DFT results

Task: estimate the HSE06@PBE result for trigonal lanthanum silver oxysulfide (LaAgOS) [P3m1, #156].
Answer: calculated minimum direct band gap 1.323 eV